{"compound": "diffusion of W along the Mo(110)–TaN(0001) coincidence boundary, with Ta-terminated WC-type TaN", "system": "coincidence-site match of 15:14 surface cells, θ = 0.4°, TaN strain 1.4%, -0.7%", "method": "r2SCAN", "remark": "this method missed its lab check; an idealized interface", "vacancy-mediated migration barrier of substitutional W on Mo sites along [-111], as an W–vacancy pair [eV]": 1.90, "vacancy-mediated migration barrier of substitutional W on Mo sites along [1-12], as an W–vacancy pair [eV]": 1.51}